Calculated properties

anatase TiO2 (space group I41/amd), interstitial Ni by DFT-r2SCAN -> distance from the Ni atom to its nearest neighbour, O (charge +3) 1.79 Å
Pb2ZrTiO6 (space group R3m), interstitial Ni by DFT-HSE06 -> distance from the Ni atom to its nearest neighbour, O (charge +4) 1.85 Å, distance from the Ni atom to its nearest neighbour, O (charge +3) 1.86 Å, distance from the Ni atom to its nearest neighbour, O (charge +2) 1.99 Å, distance from the Ni atom to its nearest neighbour, O (charge +1) 2.05 Å, distance from the Ni atom to its nearest neighbour, O (charge 0) 1.90 Å
trigonal LiNbO$_3$, Ni$_{\mathrm{i}}$ center by DFT-r2SCAN -> distance from the Ni atom to its nearest neighbour, O (charge +4) 1.86 Å, distance from the Ni atom to its nearest neighbour, O (charge +2) 2.02 Å, distance from the Ni atom to its nearest neighbour, O (charge +1) 2.00 Å, distance from the Ni atom to its nearest neighbour, O (charge 0) 1.81 Å
tetragonal perovskite PbTiO$_3$, Ni$_{\mathrm{i}}$ center by DD-RSH-CAM (remark: this charge state isn't settled) -> distance from the Ni atom to its nearest neighbour, O (charge +3) 1.82 Å, distance from the Ni atom to its nearest neighbour, O (charge +2) 1.85 Å, distance from the Ni atom to its nearest neighbour, O (charge +1) 1.98 Å, distance from the Ni atom to its nearest neighbour, O (charge 0) 1.97 Å
tetragonal perovskite BaTiO$_3$, Ni$_{\mathrm{Ba}}$ center by DFT-r2SCAN (remark: the perfect host is probably unstable at 0 K) -> distance from the Ni atom to its nearest neighbour, O (charge +2) 1.79 Å, displacement of the Ni atom from the lattice site (charge +2) 1.46 Å, distance from the Ni atom to its nearest neighbour, O (charge +1) 1.80 Å, displacement of the Ni atom from the lattice site (charge +1) 1.45 Å, distance from the Ni atom to its nearest neighbour, O (charge -1) 2.01 Å, displacement of the Ni atom from the lattice site (charge -1) 1.50 Å
yttrium aluminum garnet (Y$_3$Al$_5$O$_{12}$), Ni$_{\mathrm{Al}}$ center, on the 16a site with 6 O neighbours at a mean 1.92 Å by DFT-HSE06 -> distance from the Ni atom to its nearest neighbour, O (charge +1) 1.88 Å, displacement of the Ni atom from the lattice site (charge +1) 0.00 Å, distance from the Ni atom to its nearest neighbour, O (charge 0) 1.91 Å, displacement of the Ni atom from the lattice site (charge 0) 0.00 Å, distance from the Ni atom to its nearest neighbour, O (charge -1) 2.07 Å, displacement of the Ni atom from the lattice site (charge -1) 0.00 Å
Si$_2$ON$_2$ (space group Cmc2$_1$, #36), Ni$_{\mathrm{Si}}$ center by DFT-r2SCAN -> distance from the Ni atom to its nearest neighbour, O (charge -1) 1.79 Å, displacement of the Ni atom from the lattice site (charge -1) 0.09 Å, distance from the Ni atom to its nearest neighbour, O (charge -2) 1.87 Å, displacement of the Ni atom from the lattice site (charge -2) 0.21 Å, distance from the Ni atom to its nearest neighbour, O (charge -3) 1.87 Å, displacement of the Ni atom from the lattice site (charge -3) 0.54 Å
monoclinic ZrO$_2$, Ni$_{\mathrm{i}}$ center by DD-RSH-CAM -> distance from the Ni atom to its nearest neighbour, O (charge +4) 1.81 Å, distance from the Ni atom to its nearest neighbour, O (charge +2) 1.93 Å, distance from the Ni atom to its nearest neighbour, O (charge +1) 1.97 Å, distance from the Ni atom to its nearest neighbour, O (charge 0) 1.92 Å